Relaxed structures from a DFT study of a Ge vacancy near the interface of SiO2 on relaxed Si0.25Ge0.75(001)

They can include metastable forms and reference structures, such as a clean host or a free molecule. Learned potentials proposed many of the starting structures, and made any amorphous part.

A periodic cell (Ge69H4O72Si66, charge -2), relaxed in r2SCAN:
211
Lattice="11.2212 0 0 0 11.2212 0 0.0683 0.5976 30.4881" pbc="T T T"
O 0.412 11.207 0.203
O 10.659 5.193 0.309
Si 1.879 0.729 0.374
Ge 6.489 1.178 0.436
Ge 1.677 7.357 0.638
O 4.992 9.437 0.556
Si 10.3 10.388 0.741
Si 4.781 4.923 0.786
Si 6.69 6.469 0.768
Si 9.607 4.257 1.177
Si 5.784 8.532 1.704
Ge 8.439 0.333 1.822
Ge 5.613 2.989 1.937
Ge 2.928 5.827 2.046
Ge 0.114 8.678 2.048
Ge 8.315 5.835 2.386
Si 2.04 1.121 2.59
Ge 9.852 2.03 2.993
Ge 1.352 4.196 3.124
Ge 7.116 9.981 3.199
Ge 4.268 7.419 3.316
Ge 4.149 1.762 3.451
Ge 9.879 7.328 3.505
Ge 1.438 10.187 3.45
Ge 6.925 4.319 3.621
Ge 5.624 0.189 4.64
Ge 11.032 0.343 4.684
Ge 0.117 5.765 4.698
Si 8.518 3.046 4.8
Si 2.834 3.226 4.819
Ge 5.51 5.896 4.827
Si 8.453 8.742 4.799
Si 2.868 8.774 4.778
Ge 7.069 1.608 6.09
Ge 1.397 1.709 6.052
Si 9.864 4.473 6.138
Ge 1.44 7.299 6.1
Ge 7.056 7.286 6.126
Si 4.248 10.094 6.14
Si 4.154 4.522 6.249
Si 9.769 10.125 6.202
Ge 2.812 0.27 7.489
Ge 5.634 3.069 7.495
Ge 11.231 3.07 7.534
Ge 8.464 5.852 7.529
Ge 5.62 8.692 7.536
Ge 11.217 8.705 7.516
Ge 8.399 0.231 7.608
Ge 2.787 5.913 7.61
Ge 4.204 1.681 8.949
Ge 9.83 1.67 8.981
Ge 1.406 4.443 8.997
Ge 7.064 4.427 8.963
Ge 4.21 7.311 8.994
Ge 9.82 7.287 8.972
Ge 1.448 10.062 8.963
Ge 7.008 10.053 9.018
Ge 5.582 0.245 10.401
Ge 11.239 0.236 10.389
Si 2.839 3.077 10.37
Si 8.466 3.059 10.379
Ge 5.603 5.832 10.357
Ge 11.185 5.819 10.394
Si 2.837 8.688 10.395
Si 8.417 8.668 10.373
Si 4.203 4.442 11.748
Ge 1.435 7.229 11.739
Si 9.802 10.034 11.715
Ge 1.462 1.68 11.78
Ge 7.064 1.676 11.765
Si 9.809 4.404 11.786
Ge 7.02 7.251 11.759
Si 4.21 10.048 11.773
Ge 5.637 3.119 13.146
Ge 8.406 5.79 13.149
Ge 11.165 8.609 13.072
Ge 11.24 3.072 13.209
Ge 2.811 5.782 13.186
Ge 5.572 8.636 13.182
Ge 8.468 11.429 13.154
Ge 2.878 11.454 13.168
Ge 1.369 10.002 14.426
Ge 9.829 7.154 14.547
Ge 9.835 1.645 14.612
Ge 4.331 1.67 14.577
Ge 4.125 7.239 14.629
Ge 7.085 9.977 14.564
Ge 1.446 4.4 14.721
Ge 6.984 4.503 14.678
Si 2.643 8.631 15.929
Si 8.503 8.585 15.932
Si 8.415 3.045 15.975
Ge 0.057 11.387 15.959
Ge 5.756 11.415 15.987
Si 2.871 2.922 16.051
Ge 11.237 5.874 16.127
Ge 5.547 5.957 16.137
Ge 3.766 10.412 17.013
Si 2.025 0.894 17.108
Si 10.306 9.55 17.136
Si 7.223 1.573 17.349
Si 0.826 7.866 17.297
Si 4.268 4.324 17.389
Si 7.05 7.423 17.402
Ge 9.897 4.242 17.451
H 10.913 3.202 17.949
O 8.396 0.927 18.347
O 7.746 6.327 18.379
O 6.465 8.575 18.444
Si 5.545 2.678 18.529
H 3.963 10.069 18.489
O 3.318 5.077 18.55
O 9.891 9.972 18.684
O 1.846 0.805 18.775
O 4.356 1.612 18.942
O 1.017 7.702 18.955
Si 8.875 5.515 19.194
Si 8.988 11.091 19.42
O 0.891 5.189 19.642
Si 2.933 1.563 19.705
Si 2.38 4.597 19.779
O 9.942 6.596 19.792
O 2.281 3.016 19.883
O 6.191 3.139 19.949
Si 6.639 9.139 19.95
Si 0.322 6.667 19.99
O 7.698 10.352 20.077
O 9.927 0.607 20.544
O 8.137 4.822 20.471
O 5.201 9.664 20.517
Si 6.715 4.244 20.981
O 7.116 7.944 20.958
O 5.572 5.389 21.055
O 3.22 0.932 21.15
O 2.962 5.082 21.199
O 3.938 7.469 21.249
O 0.659 7.025 21.527
Si 4.21 5.941 21.71
Si 4.41 8.936 21.738
Si 10.576 11.42 21.985
O 3.132 9.787 22.222
O 10.143 9.875 22.168
O 0.972 11.449 22.162
O 6.937 3.481 22.378
Si 2.577 11.314 22.361
Si 6.939 7.907 22.572
O 5.529 8.669 22.911
O 9.945 1.14 23.132
O 6.978 6.393 23.125
Si 0.506 6.777 23.114
O 4.242 5.809 23.318
O 8.144 8.651 23.29
O 11.087 5.344 23.505
Si 9.676 9.052 23.466
O 10.699 7.853 23.716
O 3.107 0.638 23.786
O 1.936 6.939 23.836
O 5.23 2.173 23.943
Si 6.606 3.005 23.879
O 7.752 1.984 24.367
Si 9.355 1.839 24.47
Si 3.225 6.241 24.508
O 9.977 3.306 24.564
Si 7.209 5.839 24.64
Si 4.152 1.339 24.816
O 6.541 4.362 24.78
Si 10.194 4.874 24.78
O 9.659 9.959 24.758
O 8.798 5.688 24.854
O 2.826 4.927 25.337
O 3.953 7.309 25.462
O 3.326 2.388 25.705
O 6.566 6.93 25.65
O 9.711 1.023 25.823
O 4.879 11.518 25.827
O 0.625 10.689 26.04
Si 10.224 10.718 26.029
O 10.972 5.113 26.163
Si 3.253 3.819 26.431
Si 5.249 7.538 26.41
O 5.31 9.115 26.74
Si 4.593 10.531 27.104
O 4.64 4.207 27.152
O 2.979 10.397 27.192
O 9.668 9.942 27.332
Si 1.47 10.887 27.423
O 2.139 3.714 27.556
O 1.294 1.224 27.802
Si 10.75 4.961 27.762
O 5.103 6.717 27.786
O 9.24 5.429 28.117
O 10.965 3.414 28.25
Si 5.244 5.179 28.3
Si 1.21 2.72 28.414
O 6.786 4.718 28.466
O 0.6 5.951 28.469
O 0.764 9.928 28.519
O 5.143 11.059 28.534
Si 10.415 9.521 28.72
O 10.357 7.965 29.136
Si 8.068 5.348 29.235
H 7.051 2.385 29.61
O 4.46 5.092 29.701
O 7.565 6.806 29.791
Si 0.194 6.859 29.772
O 1.737 2.674 29.929
O 9.688 10.394 29.854
Si 4.835 11.381 30.142
O 3.231 11.75 30.165
H 2.626 8.953 30.379
O 8.592 4.401 30.459

A periodic cell (Ge69H4O72Si66, charge -2), relaxed in r2SCAN:
211
Lattice="11.2212 0 0 0 11.2212 0 0.0683 0.5976 30.4881" pbc="T T T"
O 10.645 5.165 0.182
O 3.396 0.134 0.4
O 11.186 0.296 0.409
Ge 6.612 1.214 0.418
Ge 1.693 7.343 0.569
O 5.122 9.458 0.619
Si 4.829 4.917 0.746
Si 6.659 6.536 0.658
Si 10.068 10.387 0.836
Si 9.436 4.353 0.963
Si 0.693 1.585 1.167
Si 5.911 8.508 1.709
Ge 8.398 0.42 1.94
Si 2.69 0.497 1.889
Ge 5.717 3.005 1.891
Ge 2.975 5.818 1.978
Ge 0.153 8.684 1.964
Ge 8.301 5.931 2.245
Ge 9.965 2.41 2.445
Ge 1.42 4.196 3.075
Ge 4.23 1.679 3.317
Ge 4.437 7.298 3.282
Ge 7.184 9.962 3.254
Ge 1.64 10.055 3.342
Ge 9.95 7.292 3.408
Ge 7.101 4.281 3.513
Ge 11.193 0.274 4.503
Ge 5.686 0.146 4.623
Si 8.792 3.026 4.583
Ge 0.198 5.736 4.625
Si 2.862 3.075 4.709
Si 3.045 8.653 4.699
Ge 5.665 5.775 4.786
Si 8.594 8.694 4.777
Ge 7.295 1.551 5.918
Ge 1.492 1.549 6.001
Ge 1.587 7.213 6.023
Si 4.274 4.359 6.119
Si 10.016 4.404 6.075
Ge 7.179 7.218 6.08
Si 4.344 10.018 6.109
Si 10.045 10.033 6.08
Ge 5.806 2.968 7.386
Ge 8.604 0.149 7.459
Ge 2.932 0.194 7.468
Ge 0.145 2.977 7.466
Ge 2.925 5.777 7.502
Ge 8.583 5.77 7.476
Ge 0.143 8.59 7.472
Ge 5.737 8.62 7.488
Ge 4.363 1.596 8.883
Ge 9.937 1.604 8.916
Ge 1.532 4.357 8.931
Ge 7.165 4.354 8.9
Ge 4.311 7.218 8.917
Ge 9.951 7.196 8.93
Ge 1.558 9.982 8.925
Ge 7.172 9.996 8.911
Si 2.971 2.997 10.304
Si 8.563 2.984 10.324
Ge 0.085 5.728 10.347
Ge 5.701 5.761 10.305
Si 2.94 8.598 10.344
Si 8.536 8.599 10.31
Ge 0.109 11.38 10.339
Ge 5.733 11.385 10.335
Ge 1.564 1.613 11.719
Ge 7.167 1.606 11.732
Si 9.906 4.335 11.733
Si 4.295 4.377 11.706
Ge 1.524 7.16 11.709
Ge 7.116 7.199 11.703
Si 4.326 9.973 11.706
Si 9.894 9.966 11.683
Ge 5.727 3.055 13.107
Ge 8.501 5.738 13.096
Ge 11.245 8.541 13.053
Ge 5.662 8.575 13.149
Ge 2.974 11.378 13.107
Ge 8.558 11.36 13.136
Ge 0.1 2.999 13.162
Ge 2.894 5.715 13.159
Ge 1.45 9.95 14.395
Ge 4.398 1.612 14.53
Ge 9.882 7.104 14.543
Ge 9.911 1.594 14.594
Ge 7.066 4.468 14.627
Ge 4.196 7.189 14.601
Ge 7.152 9.927 14.555
Ge 1.495 4.346 14.689
Si 8.472 3.011 15.942
Si 2.706 8.58 15.912
Ge 0.131 11.333 15.938
Si 2.921 2.858 15.998
Si 8.541 8.528 15.951
Ge 5.812 11.38 15.969
Ge 0.061 5.818 16.129
Ge 5.623 5.91 16.102
Ge 3.829 10.363 17
Si 2.092 0.845 17.104
Si 10.344 9.518 17.13
Si 7.254 1.573 17.332
Si 4.306 4.277 17.314
Si 0.868 7.832 17.284
Ge 9.923 4.189 17.467
Si 7.076 7.374 17.453
H 10.933 3.14 17.959
O 8.457 0.94 18.3
O 3.362 5.102 18.434
O 7.747 6.243 18.409
Si 5.559 2.67 18.526
O 6.495 8.488 18.541
H 4.034 10.017 18.473
O 9.904 9.963 18.67
O 1.917 0.784 18.773
O 4.439 1.555 19.009
O 1.031 7.684 18.951
Si 8.877 5.447 19.238
Si 8.998 11.095 19.387
O 0.93 5.16 19.537
Si 2.98 1.568 19.709
Si 2.442 4.625 19.676
O 2.373 3.045 19.776
O 9.961 6.538 19.783
O 6.123 3.295 19.915
Si 0.344 6.612 19.954
Si 6.64 9.164 20.008
O 7.666 10.41 20.016
O 9.912 0.606 20.532
O 5.179 9.671 20.54
O 8.126 4.823 20.554
Si 6.647 4.331 21.014
O 3.003 5.143 21.087
O 5.582 5.545 21.135
O 7.181 8.111 21.136
O 3.148 1.029 21.212
O 3.898 7.548 21.429
O 0.696 6.895 21.501
Si 4.169 5.995 21.772
Si 4.38 9.038 21.814
Si 10.493 11.44 22.005
O 3.086 9.891 22.25
O 10.086 9.887 22.188
O 0.884 11.519 22.222
O 6.698 3.534 22.408
Si 2.494 11.402 22.413
Si 6.926 8.128 22.743
O 5.5 8.884 23.004
O 9.758 1.141 23.114
Si 0.378 6.644 23.062
O 6.905 6.604 23.267
O 10.938 5.205 23.423
O 4.058 5.727 23.366
O 10.449 7.665 23.504
O 8.084 8.907 23.545
Si 9.689 9.062 23.512
O 2.982 0.71 23.86
Si 6.398 3.115 23.936
O 1.738 6.852 23.909
O 5.003 2.336 24.14
O 7.536 2.046 24.329
Si 9.122 1.814 24.448
Si 3.075 6.223 24.572
O 9.805 3.247 24.661
Si 10.069 4.825 24.749
Si 7.114 5.948 24.741
O 6.41 4.486 24.811
O 10.179 9.822 24.814
O 8.701 5.688 24.896
Si 3.939 1.428 24.962
O 3.851 7.378 25.393
O 2.697 4.989 25.534
O 9.33 0.866 25.738
O 3.011 2.41 25.847
O 6.461 7.023 25.781
O 4.672 11.608 25.978
O 10.95 5.128 26.058
Si 10.182 10.764 26.101
Si 5.069 7.606 26.448
O 0.492 11.19 26.365
Si 3.091 3.836 26.605
O 5.072 9.174 26.872
O 4.578 4.125 27.151
Si 4.397 10.616 27.261
O 9.6 9.931 27.36
O 2.79 10.512 27.399
Si 10.692 5.074 27.654
Si 1.347 11.129 27.744
O 4.816 6.702 27.758
O 2.159 3.8 27.906
O 9.196 5.619 27.946
O 10.869 3.54 28.191
O 6.749 4.887 28.206
Si 5.165 5.181 28.227
O 0.55 6.072 28.336
O 1.357 1.39 28.354
Si 1.067 2.931 28.735
O 0.603 10.084 28.724
O 4.928 11.174 28.695
Si 10.28 9.571 28.802
Si 7.989 5.526 29.021
O 10.299 8.011 29.19
H 7.228 2.357 29.586
O 7.472 6.952 29.635
O 4.529 5.001 29.688
Si 0.173 6.887 29.71
O 9.481 10.399 29.924
O 8.455 4.543 30.221
O 1.147 3.132 30.334
H 2.667 8.915 30.304
Si 4.935 11.465 30.336

A periodic cell (Ge69H4O72Si66, charge -1, net moment 1 μB), relaxed in r2SCAN:
211
Lattice="11.2212 0 0 0 11.2212 0 0.0683 0.5976 30.4881" pbc="T T T"
O 11.1 0.338 0.297
O 3.471 0.087 0.369
Si 0.689 1.758 0.43
Ge 6.662 1.172 0.513
Ge 1.75 7.391 0.483
O 5.223 9.343 0.554
Si 9.837 4.212 0.659
Si 4.89 4.876 0.741
Si 6.847 6.377 0.72
O 10.748 2.869 0.831
Si 10.074 10.381 0.8
Si 2.603 0.674 1.687
Si 5.918 8.392 1.722
Ge 5.718 2.969 1.934
Ge 2.939 5.761 1.916
Ge 0.141 8.657 1.902
Ge 8.375 0.226 2.032
Ge 8.573 5.549 2.194
Ge 1.355 4.149 3.116
Ge 4.332 7.289 3.236
Ge 1.59 10.147 3.193
Ge 4.149 1.683 3.283
Ge 7.088 9.841 3.298
Ge 9.958 7.208 3.353
Ge 9.793 1.65 3.467
Ge 7.1 4.225 3.549
Ge 5.592 0.119 4.615
Si 2.949 8.71 4.642
Ge 0.091 0.186 4.705
Si 2.859 3.111 4.712
Ge 0.17 5.716 4.66
Ge 5.636 5.792 4.735
Si 8.543 8.586 4.739
Si 8.521 2.984 4.95
Ge 1.516 7.247 6.017
Ge 7.043 1.514 6.112
Ge 1.51 1.646 6.086
Si 4.246 4.393 6.127
Ge 7.119 7.194 6.105
Si 4.259 10.011 6.106
Si 9.901 9.987 6.096
Si 9.939 4.433 6.154
Ge 2.88 0.188 7.509
Ge 0.075 3.006 7.525
Ge 5.652 2.991 7.507
Ge 2.879 5.822 7.491
Ge 8.513 5.786 7.54
Ge 0.081 8.607 7.489
Ge 5.668 8.621 7.487
Ge 8.496 11.352 7.509
Ge 9.874 1.592 8.937
Ge 1.487 4.398 8.946
Ge 4.26 7.224 8.937
Ge 4.249 1.609 8.967
Ge 7.101 4.355 8.953
Ge 9.877 7.228 8.962
Ge 1.487 9.99 8.954
Ge 7.085 9.978 8.954
Ge 5.643 5.772 10.339
Si 2.879 3.025 10.357
Si 8.51 2.982 10.351
Ge 0.032 5.76 10.363
Si 2.887 8.607 10.358
Si 8.466 8.61 10.355
Ge 0.049 11.39 10.371
Ge 5.667 11.398 10.369
Si 9.855 4.346 11.748
Si 4.24 4.391 11.74
Ge 1.478 7.177 11.73
Ge 7.058 7.2 11.737
Si 4.264 9.984 11.731
Si 9.832 9.982 11.712
Ge 1.487 1.633 11.756
Ge 7.113 1.617 11.76
Ge 5.677 3.069 13.134
Ge 8.447 5.738 13.118
Ge 11.2 8.559 13.067
Ge 2.921 11.405 13.126
Ge 0.045 3.022 13.196
Ge 2.845 5.732 13.185
Ge 5.609 8.586 13.165
Ge 8.506 11.381 13.164
Ge 1.403 9.975 14.405
Ge 9.846 7.106 14.54
Ge 4.352 1.628 14.558
Ge 9.86 1.617 14.622
Ge 4.156 7.202 14.622
Ge 7.101 9.935 14.563
Ge 1.462 4.358 14.717
Ge 7.018 4.471 14.662
Si 8.511 8.536 15.93
Si 2.67 8.607 15.909
Si 2.897 2.886 16.04
Si 8.436 3.027 15.981
Ge 0.093 11.358 15.952
Ge 5.766 11.382 15.979
Ge 11.245 5.83 16.132
Ge 5.578 5.923 16.131
Ge 3.781 10.384 17.018
Si 2.052 0.873 17.124
Si 10.309 9.525 17.113
Si 7.216 1.559 17.337
Si 0.836 7.848 17.257
Si 4.279 4.304 17.386
Si 7.059 7.389 17.432
Ge 9.897 4.22 17.495
H 10.918 3.176 17.978
O 8.405 0.903 18.303
O 7.74 6.288 18.414
O 3.327 5.094 18.518
O 6.465 8.534 18.473
H 3.988 10.031 18.488
Si 5.556 2.672 18.552
O 9.872 9.94 18.657
O 1.874 0.817 18.789
O 1.019 7.717 18.913
O 4.385 1.605 19.009
Si 8.872 5.504 19.256
Si 8.978 11.072 19.39
O 0.899 5.221 19.627
Si 2.939 1.591 19.735
Si 2.394 4.639 19.764
O 9.947 6.603 19.805
O 2.304 3.056 19.861
O 6.236 3.181 19.936
Si 0.332 6.701 19.971
Si 6.616 9.141 19.97
O 7.668 10.365 20.048
O 9.929 0.598 20.495
O 5.16 9.643 20.515
O 8.129 4.855 20.559
Si 6.688 4.266 21.024
O 7.119 8 21.027
O 5.537 5.401 21.097
O 3.167 1.001 21.209
O 2.947 5.15 21.181
O 0.7 7.132 21.481
O 3.967 7.493 21.483
Si 4.194 5.929 21.814
Si 4.414 9.007 21.821
Si 10.528 11.447 21.966
O 10.07 9.912 22.166
O 0.92 11.474 22.209
O 3.123 9.858 22.27
O 6.808 3.494 22.429
Si 2.53 11.371 22.416
Si 6.925 8.004 22.64
O 5.58 8.877 22.969
O 9.84 1.192 23.061
Si 0.496 6.824 23.052
O 6.799 6.494 23.192
O 10.94 5.423 23.285
O 4.151 5.638 23.411
O 8.182 8.619 23.395
Si 9.699 9.097 23.5
O 10.777 7.942 23.719
O 1.891 6.84 23.847
O 3.037 0.699 23.853
Si 6.512 3.062 23.955
O 5.111 2.285 24.131
Si 9.255 1.915 24.385
O 7.644 1.988 24.374
O 9.796 3.417 24.391
Si 10.097 4.969 24.594
Si 3.166 6.192 24.586
Si 7.14 5.934 24.683
O 6.546 4.431 24.838
O 8.747 5.838 24.792
O 9.729 10.034 24.775
Si 4.016 1.409 24.942
O 3.922 7.356 25.413
O 2.742 4.996 25.578
O 9.705 1.165 25.748
O 6.52 7.009 25.738
O 3.112 2.422 25.816
O 11.003 5.173 25.906
Si 10.203 10.873 26.03
O 4.722 11.586 25.978
O 0.597 10.844 26.159
Si 5.155 7.59 26.442
Si 3.194 3.826 26.605
O 5.17 9.156 26.872
O 4.687 4.128 27.126
Si 4.474 10.585 27.251
O 9.572 10.182 27.351
O 2.868 10.433 27.399
Si 10.795 5.152 27.503
Si 1.394 11.036 27.564
O 9.295 5.681 27.841
O 4.949 6.694 27.771
O 1.312 1.373 27.938
O 2.303 3.75 27.944
O 10.988 3.637 28.081
O 0.662 6.187 28.129
O 6.869 4.843 28.189
Si 5.287 5.164 28.21
Si 1.115 2.845 28.596
Si 10.276 9.687 28.728
O 0.608 10.182 28.691
O 5.003 11.154 28.689
Si 8.132 5.492 28.95
O 10.345 8.1 28.973
Si 0.281 7.045 29.473
H 7.38 2.298 29.724
O 4.652 4.962 29.674
O 7.589 6.865 29.663
O 9.45 10.378 29.923
O 8.708 4.463 30.069
Si 5.015 11.384 30.332
H 2.777 9.025 30.383
O 10.835 5.95 30.466

A periodic cell (Ge69H4O72Si66, charge -1, net moment 1 μB), relaxed in r2SCAN:
211
Lattice="11.2212 0 0 0 11.2212 0 0.0683 0.5976 30.4881" pbc="T T T"
O 0.42 0.012 0.268
Si 1.895 0.732 0.348
Ge 6.486 1.172 0.407
O 10.652 5.12 0.353
O 4.963 9.448 0.556
Ge 1.669 7.312 0.655
Si 4.763 4.918 0.781
Si 6.663 6.481 0.755
Si 10.302 10.394 0.756
Si 9.517 4.25 1.173
Si 5.767 8.541 1.692
Ge 8.429 0.344 1.805
Ge 5.642 2.997 1.913
Ge 0.112 8.659 2.035
Ge 2.919 5.796 2.07
Ge 8.291 5.864 2.387
Si 2.384 0.812 2.552
Ge 9.747 2.134 2.962
Ge 1.338 4.182 3.161
Ge 7.115 9.987 3.188
Ge 4.267 7.413 3.312
Ge 4.253 1.814 3.524
Ge 9.89 7.32 3.505
Ge 1.431 10.1 3.502
Ge 6.909 4.346 3.624
Ge 11.123 0.465 4.609
Ge 5.672 0.188 4.682
Ge 0.128 5.764 4.71
Si 8.492 3.088 4.824
Si 2.849 3.244 4.834
Ge 5.516 5.926 4.835
Si 2.897 8.741 4.813
Si 8.466 8.755 4.777
Ge 7.086 1.627 6.12
Ge 1.441 1.74 6.086
Si 9.874 4.488 6.15
Ge 1.452 7.292 6.114
Ge 7.074 7.309 6.131
Si 9.795 10.204 6.102
Si 4.264 10.098 6.152
Si 4.176 4.542 6.254
Ge 2.836 0.275 7.505
Ge 0.022 3.089 7.544
Ge 5.647 3.09 7.508
Ge 8.477 5.874 7.534
Ge 5.637 8.703 7.546
Ge 11.235 8.762 7.466
Ge 8.442 0.254 7.596
Ge 2.802 5.916 7.622
Ge 9.834 7.334 8.945
Ge 4.221 1.7 8.956
Ge 9.855 1.683 8.989
Ge 7.08 4.446 8.969
Ge 1.419 4.457 9.005
Ge 4.228 7.32 8.999
Ge 1.46 10.075 8.961
Ge 7.037 10.07 9.004
Ge 0.034 0.245 10.395
Ge 5.609 0.261 10.392
Si 2.85 3.088 10.374
Si 8.481 3.073 10.377
Ge 5.618 5.844 10.364
Ge 11.198 5.857 10.375
Si 2.849 8.697 10.391
Si 8.432 8.686 10.37
Si 4.216 4.452 11.749
Ge 1.448 7.243 11.739
Si 9.816 10.045 11.717
Ge 1.478 1.691 11.784
Ge 7.081 1.689 11.765
Si 9.823 4.431 11.771
Ge 7.035 7.266 11.758
Si 4.228 10.061 11.761
Ge 5.649 3.127 13.144
Ge 8.418 5.802 13.146
Ge 11.175 8.617 13.073
Ge 11.248 3.091 13.199
Ge 2.82 5.791 13.184
Ge 5.583 8.648 13.178
Ge 8.48 11.439 13.152
Ge 2.895 11.461 13.165
Ge 1.383 10.008 14.422
Ge 9.84 7.162 14.549
Ge 4.345 1.676 14.573
Ge 9.845 1.659 14.606
Ge 4.135 7.246 14.625
Ge 7.097 9.986 14.56
Ge 1.454 4.41 14.718
Ge 6.997 4.511 14.672
Si 2.651 8.635 15.926
Si 8.508 8.591 15.931
Ge 0.064 11.393 15.948
Si 2.878 2.924 16.04
Si 8.423 3.052 15.971
Ge 5.767 11.422 15.983
Ge 11.242 5.879 16.129
Ge 5.555 5.959 16.127
Ge 3.778 10.416 17.004
Si 2.033 0.893 17.096
Si 10.31 9.559 17.133
Si 7.228 1.582 17.349
Si 0.832 7.873 17.299
Si 4.274 4.325 17.377
Si 7.052 7.422 17.398
Ge 9.903 4.243 17.451
H 10.92 3.198 17.937
O 8.399 0.934 18.343
O 7.75 6.321 18.366
O 6.458 8.565 18.439
Si 5.543 2.679 18.529
O 3.323 5.086 18.528
H 3.978 10.074 18.478
O 9.892 9.983 18.677
O 1.853 0.791 18.759
O 4.361 1.605 18.936
O 1.016 7.706 18.955
Si 8.872 5.513 19.194
Si 8.979 11.093 19.419
O 0.892 5.185 19.601
Si 2.932 1.559 19.692
Si 2.381 4.595 19.75
O 2.277 3.013 19.835
O 9.942 6.594 19.783
O 6.178 3.151 19.947
Si 6.625 9.136 19.946
Si 0.323 6.655 19.98
O 7.684 10.35 20.059
O 8.13 4.824 20.469
O 5.184 9.657 20.505
O 9.906 0.6 20.556
Si 6.708 4.249 20.985
O 7.105 7.949 20.963
O 3.201 0.943 21.146
O 5.57 5.399 21.07
O 2.96 5.064 21.174
O 3.909 7.463 21.23
O 0.664 6.971 21.523
Si 4.19 5.94 21.7
Si 4.381 8.931 21.721
Si 10.555 11.407 21.995
O 3.102 9.786 22.195
O 10.146 9.854 22.172
O 0.951 11.46 22.163
Si 2.555 11.314 22.349
O 6.932 3.479 22.377
Si 6.914 7.925 22.578
O 5.489 8.661 22.903
O 6.982 6.414 23.138
Si 0.471 6.726 23.105
O 9.907 1.103 23.153
O 4.199 5.81 23.309
O 8.09 8.718 23.297
O 11.084 5.282 23.515
Si 9.649 9.026 23.456
O 10.6 7.762 23.656
O 3.09 0.624 23.779
O 5.204 2.174 23.935
Si 6.582 3.005 23.876
O 1.884 6.936 23.855
O 7.724 1.987 24.381
Si 9.322 1.804 24.49
Si 3.188 6.239 24.503
O 9.977 3.256 24.614
Si 7.195 5.83 24.643
Si 4.128 1.335 24.805
O 6.502 4.365 24.771
Si 10.182 4.831 24.79
O 9.716 9.882 24.779
O 8.781 5.64 24.862
O 2.795 4.927 25.342
O 3.931 7.304 25.451
O 3.294 2.379 25.697
O 6.553 6.915 25.665
O 9.649 0.961 25.837
O 4.857 11.519 25.821
Si 10.214 10.677 26.049
O 0.615 10.703 26.086
O 10.955 5.094 26.178
Si 3.22 3.809 26.423
Si 5.226 7.53 26.398
O 5.293 9.108 26.728
Si 4.584 10.525 27.09
O 4.603 4.194 27.157
O 2.972 10.401 27.223
O 9.671 9.889 27.356
Si 1.462 10.879 27.463
O 2.111 3.699 27.558
Si 10.727 4.946 27.771
O 5.06 6.715 27.78
O 1.276 1.207 27.881
O 9.219 5.426 28.127
O 10.942 3.406 28.285
Si 5.205 5.179 28.287
Si 1.192 2.722 28.439
O 6.749 4.721 28.451
O 0.57 5.933 28.497
O 5.16 11.047 28.519
O 0.766 9.9 28.556
Si 10.415 9.493 28.748
Si 8.027 5.351 29.215
O 10.34 7.948 29.215
H 7.048 2.389 29.588
O 4.438 5.093 29.703
Si 0.167 6.813 29.813
O 7.534 6.809 29.784
O 9.702 10.403 29.869
O 1.728 2.7 29.964
Si 4.834 11.376 30.11
O 3.229 11.761 30.108
H 2.625 8.888 30.379
O 8.529 4.4 30.452
